[rVV10] C10H14MgN4O8 (P-1), at 3 GPa (remark: doubtful): hole eff. mass (directional harmonic avg.) = 6.386 m0
[MGGAC] Rb2GeClBr5 (I4mm) (remark: doubtful): hole eff. mass (directional harmonic avg.) = 1.354 m0